{"compound": "GeAs5", "space_group": "C2/m", "method": "r²SCAN", "remark": "doubtful: the cell and its end members may not have kept one structure", "mixing enthalpy (reference states: Ge and As, both in space group R-3m) [meV atom⁻¹]": -22.72}
{"compound": "GeAs2", "space_group": "C2/m", "method": "PBEsol+D3(BJ)", "remark": "doubtful: it includes the strain energy of another functional's geometry", "mixing enthalpy (reference states: Ge and As, both in space group R-3m) [meV atom⁻¹]": -29.10}